Simulation summary

- Mn6OF11 (C2), at 300 K: r²SCAN+U frequency ω at which the normalized cumulative κL of 100 nm grains reaches 50% 72 1/cm, frequency ω at which the normalized cumulative κL of 100 nm grains reaches 90% 180 1/cm
- Sr3WO6 (strontium tungsten oxide) (P21/c), at 300 K: DFT-r2SCAN frequency ω at which the normalized cumulative κL of 100 nm grains reaches 50% 59 1/cm, frequency ω at which the normalized cumulative κL of 100 nm grains reaches 90% 206 1/cm
- BaGeSiS4 (P21/m), at 300 K: r²SCAN+rVV10 frequency ω at which the normalized cumulative κL of 100 nm grains reaches 50% 39 1/cm, frequency ω at which the normalized cumulative κL of 100 nm grains reaches 90% 159 1/cm
- ordered ZnTe0.8Se0.2 (P3m1), at 300 K: r²SCAN+rVV10 frequency ω at which the normalized cumulative κL of 100 nm grains reaches 50% 51 1/cm, frequency ω at which the normalized cumulative κL of 100 nm grains reaches 90% 95 1/cm
- BaAgP (barium silver phosphide) (P63/mmc), at 600 K: r²SCAN+rVV10 frequency ω at which the normalized cumulative κL of 100 nm grains reaches 50% 65 1/cm, frequency ω at which the normalized cumulative κL of 100 nm grains reaches 90% 114 1/cm
- Ca2MgWO6 (P21/c), at 600 K: DFT-r2SCAN frequency ω at which the normalized cumulative κL of 100 nm grains reaches 50% 79 1/cm, frequency ω at which the normalized cumulative κL of 100 nm grains reaches 90% 336 1/cm
- Zn4OS3 (P-43m), at 300 K: DFT-r2SCAN frequency ω at which the normalized cumulative κL of 100 nm grains reaches 50% 67 1/cm, frequency ω at which the normalized cumulative κL of 100 nm grains reaches 90% 148 1/cm
- Co2InSnO6 (cobalt indium tin oxide) (R3), at 300 K: r²SCAN+U frequency ω at which the normalized cumulative κL of 100 nm grains reaches 50% 90 1/cm, frequency ω at which the normalized cumulative κL of 100 nm grains reaches 90% 174 1/cm
- stibioclaudetite (SbAsO3), at 300 K: r²SCAN+rVV10 frequency ω at which the normalized cumulative κL of 100 nm grains reaches 50% 51 1/cm, frequency ω at which the normalized cumulative κL of 100 nm grains reaches 90% 206 1/cm
- Mg2Mn2Ta2O9 (magnesium manganese tantalum oxide) (P-3c1), at 600 K: r²SCAN+U frequency ω at which the normalized cumulative κL of 100 nm grains reaches 50% 66 1/cm, frequency ω at which the normalized cumulative κL of 100 nm grains reaches 90% 185 1/cm
- Cs3Rh2F9 (cesium rhodium fluoride) (P63/mmc), at 300 K: DFT-r2SCAN frequency ω at which the normalized cumulative κL of 100 nm grains reaches 50% 25 1/cm, frequency ω at which the normalized cumulative κL of 100 nm grains reaches 90% 88 1/cm
- Cs3BP2 (C2/c), at 300 K: r²SCAN+rVV10 frequency ω at which the normalized cumulative κL of 100 nm grains reaches 50% 23 1/cm, frequency ω at which the normalized cumulative κL of 100 nm grains reaches 90% 57 1/cm
- MgCr2SnSe6 (magnesium chromium tin selenide) (R3), at 600 K: DFT-r2SCAN frequency ω at which the normalized cumulative κL of 100 nm grains reaches 50% 52 1/cm, frequency ω at which the normalized cumulative κL of 100 nm grains reaches 90% 121 1/cm
- Cu3Nb2O8 (copper niobium oxide) (P-1), at 300 K: DFT-r2SCAN frequency ω at which the normalized cumulative κL of 100 nm grains reaches 50% 65 1/cm, frequency ω at which the normalized cumulative κL of 100 nm grains reaches 90% 258 1/cm
- NiSb2O4 (P42/mbc), at 600 K: r²SCAN+U frequency ω at which the normalized cumulative κL of 100 nm grains reaches 50% 55 1/cm, frequency ω at which the normalized cumulative κL of 100 nm grains reaches 90% 344 1/cm
- LiSmO2 (P21/c), at 300 K: DFT-r2SCAN frequency ω at which the normalized cumulative κL of 100 nm grains reaches 50% 65 1/cm, frequency ω at which the normalized cumulative κL of 100 nm grains reaches 90% 398 1/cm
- K3SbSe4 (R3c), at 300 K: r²SCAN+rVV10 frequency ω at which the normalized cumulative κL of 100 nm grains reaches 50% 35 1/cm, frequency ω at which the normalized cumulative κL of 100 nm grains reaches 90% 114 1/cm
- ordered In0.5Ga0.5S (I4/mcm), at 300 K: DFT-r2SCAN frequency ω at which the normalized cumulative κL of 100 nm grains reaches 50% 102 1/cm, frequency ω at which the normalized cumulative κL of 100 nm grains reaches 90% 185 1/cm
- CoMn2O4 (I41/amd), at 300 K: r²SCAN+U frequency ω at which the normalized cumulative κL of 100 nm grains reaches 50% 100 1/cm, frequency ω at which the normalized cumulative κL of 100 nm grains reaches 90% 315 1/cm
- Ba2CuTeO6 (I4/mmm), at 300 K: DFT-r2SCAN frequency ω at which the normalized cumulative κL of 100 nm grains reaches 50% 97 1/cm, frequency ω at which the normalized cumulative κL of 100 nm grains reaches 90% 335 1/cm
- Sr2CaTe3 (strontium calcium telluride) (Immm), at 300 K: r²SCAN+rVV10 frequency ω at which the normalized cumulative κL of 100 nm grains reaches 50% 64 1/cm, frequency ω at which the normalized cumulative κL of 100 nm grains reaches 90% 99 1/cm
- Lu6IrO12 (lutetium iridium oxide) (R-3), at 600 K: DFT-r2SCAN frequency ω at which the normalized cumulative κL of 100 nm grains reaches 50% 56 1/cm, frequency ω at which the normalized cumulative κL of 100 nm grains reaches 90% 352 1/cm
- K2NiVS4 (potassium nickel vanadium sulfide) (Fddd), at 300 K: r²SCAN+rVV10 frequency ω at which the normalized cumulative κL of 100 nm grains reaches 50% 53 1/cm, frequency ω at which the normalized cumulative κL of 100 nm grains reaches 90% 138 1/cm
- La2Si2O7 (P1), at 600 K: DFT-r2SCAN frequency ω at which the normalized cumulative κL of 100 nm grains reaches 50% 65 1/cm, frequency ω at which the normalized cumulative κL of 100 nm grains reaches 90% 436 1/cm